Calculated properties

| Crystal | Symmetry | Case | Method | Remark | Result |
|---|---|---|---|---|---|
| protolytic elimination of HBr from MoO2BrI + HI to form MoO2I2 in the gas phase | - | - | ωB97M-V//ωB97X-D3(BJ) | this method missed its lab check on activation energies | ΔH‡ (298 K, singlet path, vs. separated reactants) 60.7 kJ mol⁻¹ |
| gaseous BMe2Br | - | name: bromodimethylborane | binary-encounter-Bethe (BEB) theory on Hartree-Fock orbitals with an ωB97M-V threshold | this method missed its lab check | maximum of the total ionization cross section σ_ion(E) for electron collisions 11.5 Å² |
| S-doped BP (F-43m, 3.12% of P sites substituted, 1.3×10²¹ cm⁻³) | - | host at its undoped r2SCAN lattice constants, with an ordered array of neutral impurities | r2SCAN | not checked against measurements | average linear lattice expansion if the cell were free to relax -0.028 %; lattice strain Δa/a_0 normalised by the number of dopant atoms per unit volume -0.21 Å^3; theoretical lattice-strain contribution to the doping-induced band gap change -0.001 eV |
| film of HfO2 on nitrided-SiO2/Si(001) | - | added F atom (bonded to 1 Si at 1.60 Å; 0.9 Å into the amorphous SiO2 from the Si/SiO2 interface at the channel's lower face) at a Si dangling bond (backed by two Si and one O) with added F (charge 0; 0.2 Å into the amorphous SiO2 from the Si/SiO2 interface at the channel's lower face) in a stack | r2SCAN ΔSCF on HSE06 geometries | atoms' shifts narrowly missed their lab check; one small model of the interface | F 1s BE (vs. Si VBM, calibrated to one measured peak) 685.69 eV |
| Zr–N bond scission by H3PO4(aq) in the Zr(OH)3-NHZr(OH)3 cluster model of an oxidized Zr nitride surface | - | 3 added explicit waters, c(etchant) = 1 mol/L, via initial addition of the new group to the metal | ωB97M-V/SMD//B3LYP-D4 | this method missed its lab check; the metal has fewer neighbors than in many solids, so may react far more easily than its film; the metal may hold too few waters; ωB97M-V's barriers on metals are below measured ones; forms with a further bridge, which can be much lower, were left out | ΔE‡_elec(gas) contribution to ΔG‡ (25 °C) 53.1 kJ mol⁻¹; implicit solvation term in ΔG‡ (25 °C) 8.7 kJ mol⁻¹; ZPE contribution to ΔG‡ at 25 °C 0.1 kJ mol⁻¹; thermal enthalpy contribution to the Gibbs free energy of activation at 25 °C -0.9 kJ mol⁻¹; activation entropy term −TΔS‡ at 25 °C 1.9 kJ mol⁻¹ |
| amorphous In-Ga-Zn oxide (In:Ga:Zn = 1:3:6) | - | O atom (neighbours Zn at 1.85 Å (which has 3 O), In at 2.07 Å (4 O), Zn at 2.16 Å (4 O), Zn at 2.18 Å (5 O); 3.18 Å from the defect) at an O vacancy holding one H (charge 0; as H on metal; the missing O was bonded to 2 Ga and 2 Zn; nearest metals Ga at 1.8 Å, Ga at 2.1 Å, Zn at 2.5 Å, Zn at 2.9 Å and Zn at 2.9 Å) | r2SCAN | not checked against measurements; a learned potential made the glass; this form is never the stable one in HSE06 | contact hyperfine parameter for O-17 -44.4 MHz; oxygen-17 principal hyperfine parameter A of smallest magnitude -29.4 MHz; intermediate-magnitude principal value of the ¹⁷O hyperfine tensor -29.7 MHz; principal ¹⁷O hyperfine coupling constant of largest magnitude -74.2 MHz |
| isolated Cr adatom on Co(0001) at an A step (square microfacet) | - | - | transition-state theory on r2SCAN+rVV10 with RPBE's prefactor | this method missed its lab check on barriers; functionals disagree on its spin; only a scale, as the barrier is under 3 kT | adatom jump rate per path on the terrace at 100 °C 1.1e+11 s⁻¹; adatom jump rate per path on the terrace at 250 °C 2.5e+11 s⁻¹; adatom jump rate per path on the terrace at 400 °C 3.9e+11 s⁻¹ |
| MgZn7Se8 | F-43m | Y on Mg's site, an ordered alloy | DD-RSH-CAM | this method missed its lab check | highest stable charge state 1 e; q_min (lowest stable charge state) 0.00 e |
| freestanding (001)-oriented ZrO2 thin film 6 cation layers thick, cut from the ferroelectric orthorhombic Pca2_1 phase | - | polar along c, 1×2 in-plane supercell, 2 ion pairs adsorbed (OH⁻ on the positive side, H⁺ on the negative side), 2 substitutional lanthanum on zirconium sites and 1 oxygen vacancy per 53 Å² supercell, dopants in the cation plane nearest the positive polar surface | PBEsol on r2SCAN+rVV10 geometries | not checked against measurements; sensitive to the arrangement of H | doping-induced change in the vacuum level difference (positive polar surface minus negative polar surface) -0.32 eV |
| HZO | No. 7 | Ta_{Hf}–Si_{Hf} pair, atomically ordered alloy, global-minimum geometry for each charge state q | DD-r2SCAN | its two charges lie on unlike sites or axes; not checked against measurements | (1-/1+) CTL above the VBM 5.30 eV; rate of change with pressure of E_T − E_V for the (+1/-1) level 15 meV/GPa; pressure coefficient of the depth of the (+1/-1) charge transition level below the conduction band edge -1 meV/GPa |
| the reaction H2* → 2 H* on Al-terminated RuAl(100) precovered with 7.4 CH3 per nm² | - | 1.07 nm² cell | optB88-vdW//rev-vdW-DF2 | not checked against measurements; a stray imaginary mode, so a lower structure may lie near | energy change of the surface reaction, each species adsorbed on its own -0.58 eV |
| amorphous Ga-Zn-O with Ga:Zn = 1:5 | - | O atom (bonded to 2 Ga and 1 Zn; 2.99 Å from the defect) at interstitial H (charge -1; as a hydroxyl; nearest metals Zn at 2.5 Å, Zn at 2.5 Å, Zn at 3.3 Å, Zn at 3.4 Å and Zn at 3.6 Å) | LAK on r2SCAN geometries | such values missed their lab check; a learned potential made the glass; it may ionize in a larger cell; metals trap two of the electrons, and in HSE06 such forms are almost never as stable as charge +1 | C_Q (e²qQ/h) of ¹⁷O 5.27 MHz |